DFT results

Calculations on the (10-11) surface of RhRu2 (P-3m1) (11.0 Å film) with DFT-PBE yield an average DOS within approximately ±0.2 eV of the Fermi level of 1.325 states/eV per atom.
Calculations on a (100)-oriented slab of WTaGe2Si2 (approximately 8 Å thick, indexed in the ordered unit cell, with Pt on the outermost Ge sites) with DFT-r2SCAN yield an average DOS within approximately ±0.2 eV of the Fermi level of 0.630 states/eV per atom.
Calculations on the (1 0 1) surface of copper monoxide (CuO) (P42/mmc) (thickness t = 12.8 Å) with DFT-r2SCAN yield an average DOS within approximately ±0.2 eV of the Fermi level of 0.577 states/eV per atom.
Calculations on the (1 1 0) surface of B1 indium mononitride (thickness t = 6.7 Å) with DFT (LDA) yield an average DOS within approximately ±0.2 eV of the Fermi level of 0.199 states/eV per atom.
Calculations on the (100) surface of La2Ni2In (P4/mbm) (7.5 Å film) with DFT-PBEsol yield an average DOS within approximately ±0.2 eV of the Fermi level of 0.730 states/eV per atom.
With DFT-PBEsol, we obtain for the (11-20) surface of Si2CGe (R3m) (6.8 Å film) an average DOS within approximately ±0.2 eV of the Fermi level of 0.195 states/eV per atom.
Calculations on CdO (Fm-3m) with WC yield an average DOS within approximately ±0.2 eV of the Fermi level of 0.050 states/eV per atom.
With vdW-DF-C09, we obtain for the (10-11) surface of AuCu4 (R-3m) (4.6 Å film) an average DOS within approximately ±0.2 eV of the Fermi level of 0.276 states/eV per atom.